Compound	System	Theory	Remark	Isotropic ¹⁷⁷Hf hyperfine coupling a [MHz]	Axial ¹⁷⁷Hf hyperfine coupling b (A∥ = a + 2b) [MHz]
monoclinic hafnium(IV) oxide	complex formed by a H interstitial defect and In incorporated on the Hf sublattice (H_i–In_Hf), charge -1, spin 1/2, about C1 symmetry, nucleus: Hf with 7 O at 2.04 to 2.26 Å, 5.65 Å from the atom with the most spin	DD-PBE0 on HSE06 geometries	hardly checked against measurements for such a metal; this charge is never the stable one; the orbital term is left out, and may be large; the isotropic part lacks core polarization	16.9	-0.41